Q: What does r²SCAN on HSE06 geometries give for the (C_O–Si_Zr) defect complex in monoclinic ZrO2 (charge +3, spin 1/2, on the O site with 3 Zr at a mean 2.09 Å, about C1 symmetry, nucleus: Zr with 7 O at 2.03 to 2.35 Å, 3.37 Å from the atom with the most spin)?
A: The quadrupole coupling eQVzz/h of ⁹¹Zr is -34.9 MHz and the net spin on the atom (in its Voronoi cell) is 0.011 electrons.

Task: estimate the PBEsol on HSE06 geometries result for W on Hf's site next to a vacancy of Hf in HfZrO4 (Pc) (polar orthorhombic phase, Hf and Zr in alternate (001) planes, charge -1, spin 1/2, about C1 symmetry, nucleus: Zr with 7 O at 2.03 to 2.30 Å, 4.17 Å from the atom with the most spin) (remark: this charge is never the stable one).
Answer: quadrupole coupling eQVzz/h of ⁹¹Zr 23.1 MHz and net spin on the atom (in its Voronoi cell) 0.009 electrons